DFT results

Q: What does DFT (r2SCAN) give for Zn4Cu4Ni (I4/mmm)?
A: The electrons per atom (filled shells, Ni 3d) is 9.1, the band centre from the Fermi level (filled shells, Ni 3d) is -1.66 eV, the electrons per atom (filled shells, Cu 3d) is 9.8, the band centre from the Fermi level (filled shells, Cu 3d) is -3.30 eV, the electrons per atom (filled shells, Zn 3d) is 10 and the band centre from the Fermi level (filled shells, Zn 3d) is -7.81 eV.

Q: What does r2SCAN+rVV10 give for PbLaO2(NO3) (Cm)?
A: The electrons per atom (filled shells, La 4f) is 0.2, the band centre from the valence band top (filled shells, La 4f) is -1.42 eV, the electrons per atom (filled shells, N 2p) is 1.8, the band centre from the valence band top (filled shells, N 2p) is -9.09 eV, the electrons per atom (filled shells, O 2p) is 4.6 and the band centre from the valence band top (filled shells, O 2p) is -2.94 eV.

Q: What does r2SCAN+rVV10 give for PbCaSe2 (P4/mmm)?
A: The energy of formation is -1.49 eV per atom.

Q: What does r2SCAN+rVV10 give for Sr6AsP2N (P2_1/c)?
A: The elastic constant (C44) is 24.3 GPa, the elastic constant (C55) is 15.2 GPa, the elastic constant (C66) is 23.4 GPa, the elastic constant (C15) is 1.3 GPa, the elastic constant (C25) is 8.5 GPa and the elastic constant (C35) is -8.2 GPa.

Task: estimate the DFT (r2SCAN) result for FeNb4P (P4/mcc).
Answer: resistivity times mean free path along worst axis 22.9 ×10⁻¹⁶ Ω m² and spin polarisation of current 8 %

Q: What does DFT (r2SCAN) give for LuAgO2 (P63/mmc)?
A: The mean Bader basin volume (Ag) is 22.5 Å³, the mean Bader basin volume (Lu) is 12.0 Å³ and the mean Bader basin volume (O) is 14.0 Å³.

Q: What does r2SCAN+rVV10 give for OsTlO3 (R-3)?
A: The electron density of states mass is 16 m_e, the effective density of conduction states at 300 K is 1.6e+21 per cm³, the distance to the next conduction band of its spin is 0.09 eV, the hole mass is 1.8 m_e, the hole density of states mass is 5.6 m_e and the effective density of valence states at 300 K is 3.3e+20 per cm³.

Q: What does DFT (r2SCAN) give for PtZnGa (P42/mmc)?
A: The mean Bader charge (Pt) is -1.24 e, the mean Bader charge (Zn) is 0.56 e and the mean Bader charge (Ga) is 0.67 e.

Task: estimate the hybrid DFT (HSE06) result for Eu2IBr3 (P63mc).
Answer: calculated band gap 3.15 eV

Task: estimate the DFT (r2SCAN) result for InCu6Pd12 (R-3).
Answer: states at the Fermi level 0.63 per eV per atom

Task: estimate the DFT (r2SCAN) result for GaZnAu6 (P-1).
Answer: electrons per atom (filled shells, Au 5d) 9.7, band centre from the Fermi level (filled shells, Au 5d) -4.64 eV, electrons per atom (filled shells, Zn 3d) 10, band centre from the Fermi level (filled shells, Zn 3d) -7.71 eV, electrons per atom (filled shells, Ga 4s) 1.5 and band centre from the Fermi level (filled shells, Ga 4s) -6.68 eV

Task: estimate the r2SCAN+U result for CrHoO4 (I4_122).
Answer: effective density of valence states at 300 K 5.5e+20 per cm³, distance to the next valence band of its spin 0.00 eV and distance to the valence top of the other spin 2.09 eV

Q: What does DFT (r2SCAN) give for AgMgSc2 (P4/mmm)?
A: The mean Bader basin volume (Sc) is 14.8 Å³, the mean Bader basin volume (Mg) is 23.1 Å³ and the mean Bader basin volume (Ag) is 33.1 Å³.

Task: estimate the DFT (r2SCAN) result for Ra3ZnNb2O9 (P-3m1).
Answer: field gradient Vzz (Zn) -0.39 ×10²¹ V/m², field gradient's asymmetry (Zn) 0.00, quadrupole coupling size (Zn) 1.15 MHz, highest NQR line (Zn) 0.346 MHz, field gradient Vzz (Nb) 0.86 ×10²¹ V/m² and field gradient's asymmetry (Nb) 0.00

Q: What does r2SCAN+U give for CrGaF5 (Immm)?
A: The energy above hull is 60 meV/atom and the density is 4.00 g/cm³.

Q: What does DFT (r2SCAN) give for Cu3Pt5 (P1)?
A: The volume is 14.0 Å³ per atom.

Q: What does r2SCAN+rVV10 give for C26H28CoN2O10 (P-1)?
A: The distance to the next valence band of its spin is 0.08 eV and the distance to the valence top of the other spin is 0.29 eV.

Q: What does DFT (r2SCAN) give for ZnPd2Mg2 (Immm)?
A: The states at the Fermi level per eV per atom of its element (Pd 4d) is 0.10 and the states at the Fermi level per eV per atom of its element (Zn 3d) is 0.007.

Task: estimate the DFT (r2SCAN) result for Lu3O4Br (Cmcm).
Answer: volume 16.2 Å³ per atom

Task: estimate the DFT (r2SCAN) result for InZnON (Pca2_1).
Answer: energy above hull 33 meV/atom, cohesive energy 3.71 eV/atom and density 6.38 g/cm³

Q: What does r2SCAN+U+rVV10 give for (NH4)2VF5 (Pnma)?
A: The largest spin moment within a sphere is 1.52 μB, the mean spin splitting in the top 1 eV of filled states is 0.000 eV, the mean spin splitting in the bottom 1 eV of empty states is 0.00 eV and the best other order less best altermagnet is 0.0 meV per magnetic atom.

Q: What does DFT (r2SCAN) give for Ga2S3 (P2_1/c)?
A: The mean electron mass is 0.86 electron masses.

Task: estimate the r2SCAN+rVV10 result for Ag2AsCl5 (P1).
Answer: mean electron mass 1.20 electron masses

Task: estimate the hybrid DFT (HSE06) result for Na2SiSe4 (C2/m).
Answer: calculated band gap 1.74 eV